Simulation summary

We ran PBEsol on Ba2CuN2 in I4/mmm, no. 139 (cell parameters taken from Ca2CuN2) and found that its near-Fermi-level density of states (DOS, window half-width ≈ 0.2 eV) is 0.317 states/eV per atom, its ħω_p (directional average) is 4.514 eV, its ħω_p,ab is 5.376 eV, its bare c-axis plasma frequency ωp,c is 1.819 eV, its ρ × λ (directional average) is 15.68 10⁻¹⁶ Ω m² and its basal-plane resistivity scaling figure of merit (ρ0λ) is 11.39 10⁻¹⁶ Ω m².